Simulation summary

Task: estimate the optB88-vdW result for InGa2Al3As4P2 [P1, no. 1] (remark: doubtful: it includes the strain energy of another functional's geometry).
Answer: ΔH_mix relative to InGa2Al3P6 (Cm) and InGa2Al3As6 (Cm) 4.096 meV per atom